DFT results

Crystal & Case & Theory & Remark & Result \\
\hline
In$_{2}$O$_{3}$ in the amorphous phase & O atom (bonded to 4 In at 2.12 to 2.31 Å), defect-free, quenched sample 1 & LAK on r2SCAN geometries & such values missed their lab check; a learned potential made the glass & ¹⁷O quadrupole coupling C_Q (eQV_zz/h) 3.24 MHz \\
the reaction MoH* → Mo* + H* on Mo(110) & - & harmonic transition-state theory on rev-vdW-DF2 & this method missed its lab check on barriers & 200 °C forward rate constant, log10(k/s⁻¹) 11.9; 300 °C forward rate constant, log10(k/s⁻¹) 12.1; 400 °C forward rate constant, log10(k/s⁻¹) 12.3; lg(k$_{rev}$/s⁻¹) at 300 °C, site-normalised, unit coverages 10.6 \\
the gas-phase reaction AlH2(dmap) → AlH2(CH3N(CH2)CH3) + CH3CHO & dmap: 1-dimethylamino-2-propoxide & PBE0-D3(BJ) & - & magnitude of the imaginary vibrational wavenumber at the saddle point 140 cm-1; length of the breaking C-C bond at the TS 2.563 Å; aluminum-oxygen distance in the activated complex (bond being broken) 2.043 Å; d$_{TS}$(Al-C), forming bond 2.039 Å \\
gas-phase reaction [Mg(OH)2]2 → 2 Mg(OH)2 & - & ωB97M(2)//PBE0-D3(BJ) & not checked against measurements & heat of dissociation at 298 K 287.0 kJ/mol \\
amorphous In-Ga-Zn oxide (In:Ga:Zn = 3:1:2) & O atom (neighbours Ga at 1.86 Å (which has 4 O), Zn at 1.86 Å (4 O), In at 2.18 Å (6 O)), defect-free, quenched sample 6 & HSE06 ΔSCF on r2SCAN geometries & not checked against measurements; a learned potential made the glass & O 1s core-level binding energy shift relative to the O average in the defect-free film 0.03 eV \\
a single Ge adatom on bare Si(100), with buckled dimers (p(2×2)) & - & transition-state theory on HSE06//r2SCAN+rVV10 with r2SCAN+rVV10's prefactor & the same calculation in r2SCAN+rVV10 missed its lab check on barriers; probably depends on the cell's size; assumes that the spin changes freely along the path & k$_{hop}$ per path along the easiest direction (T = 25 °C) 250 s⁻¹; k$_{hop}$ per path along the easiest direction (T = 100 °C) 28000 s⁻¹; k$_{hop}$ per path along the easiest direction (T = 250 °C) 6e+06 s⁻¹; k$_{hop}$ per path along the easiest direction (T = 400 °C) 1.2e+08 s⁻¹ \\
the gas-phase dissociative ionization e⁻ + BiOF → BiF⁺ + O + 2 e⁻ & - & CCSD(T)//ωB97X-D3(BJ) & not checked against measurements & E$_{th}$ (thermochemical, 0 K) 12.04 eV \\
the reaction C2H5* + O* → C2H4* + OH* on W(110) & - & rev-vdW-DF2 & this method missed its lab check & energy barrier measured from the isolated adsorbed reactants 1.29 eV \\